First-principles data

formula  symmetry  system  method  remark  result
MoSi2  I4/mmm  C11b structure, under a constant hydrostatic tension of 2 GPa, in shear on (110) along [1-11], other stresses relaxed, stress and strain counted from the hydrostatic state  RPBE  -  true shear stress (at 21% shear strain) 25.6 GPa; true shear stress (at 24.5% shear strain) 26.4 GPa; true shear stress (at 28% shear strain) 26.0 GPa; true shear stress (at 31.5% shear strain) 23.9 GPa
amorphous phase of In-Ga-Zn-O with 1:2:1 cation stoichiometry  -  O atom (bonded to 2 Ga and 1 Zn; 2.87 Å from the defect) at an O vacancy holding one H (charge +1; as H on metal; the missing O was bonded to 1 Ga and 3 Zn; nearest metals Zn at 1.7 Å, Zn at 1.9 Å, Zn at 2.1 Å, Ga at 2.7 Å and In at 3.5 Å)  r2SCAN meta-GGA  not checked against measurements; a learned potential made the glass; without the cell's charged background, about 0.2 eV higher per unit of positive charge; with the core hole its sign may differ  initial-state O 1s binding-energy shift (relative to its element's mean in the defect-free film) -0.01 eV; initial-state O 1s binding-energy shift (relative to the same atom without the defect) -0.01 eV
conversion of adsorbed AlH(CH3)2 and adsorbed TiBr4 into adsorbed AlH(CH3)2Br and adsorbed TiBr3 on Al-terminated Al3Ti(110)  -  -  RPBE//rev-vdW-DF2  the program warned about an electronic state  activation barrier from the separately adsorbed reactants 0.44 eV
a free-standing (112) film of 8 cation layers cut from tetragonal (P42/nmc) ZrO2  -  indexed on a 3.6 × 3.6 × 5.2 Å cell, at +3% biaxial strain, bare  r2SCAN+rVV10  the same calculation in HSE06 missed its lab check; it may have no barrier to the lower form; only metastable; the k-mesh can miss a band edge  ionisation energy (from the bulk band edge, mean of both faces) 6.08 eV